Computed values

Task: estimate the DFT (LDA) result for HgO2 in Pa-3 (at 15 GPa) (remark: without LO-TO splitting).
Answer: highest optical phonon frequency at Γ 845 cm^-1

Q: What does SevenNet-0 (machine-learned potential) give for intermetallic ZrZnIn2 in P4/mmm, tetragonal (at 1.5 GPa) (remark: without LO-TO splitting)?
A: The highest optical phonon frequency at Γ is 176 cm^-1.

Q: What does DFT (LDA) give for monobromosilane in Cmc21, orthorhombic (at 4 GPa) (remark: without LO-TO splitting)?
A: The highest optical phonon frequency at Γ is 2233 cm^-1.

Task: estimate the MACE-MPA-0+D3(BJ) (machine-learned potential) result for AlCl2I in C2/m (remark: without LO-TO splitting).
Answer: highest optical phonon frequency at Γ 534 cm^-1

Task: estimate the DFT-PBEsol result for magnesiocoulsonite (MgV2O4) (+2% biaxial strain in the (001) plane) (remark: not the ground state; without LO-TO splitting).
Answer: highest optical phonon frequency at Γ 663 cm^-1

Q: What does PET-MAD-S 1.6 (machine-learned potential) give for Ti2TaMoNb2C6 in C2, monoclinic (-1% biaxial strain in the (001) plane) (remark: without LO-TO splitting)?
A: The highest optical phonon frequency at Γ is 687 cm^-1.

Q: What does DFT-PBEsol give for Cu2SiO4 in I-42d, tetragonal (remark: without LO-TO splitting)?
A: The highest optical phonon frequency at Γ is 846 cm^-1.

Task: estimate the DFT-HSE06 result for CdSiF6 in R-3, rhombohedral (-1% biaxial strain in the (10-10) plane) (remark: without LO-TO splitting).
Answer: highest optical phonon frequency at Γ 710 cm^-1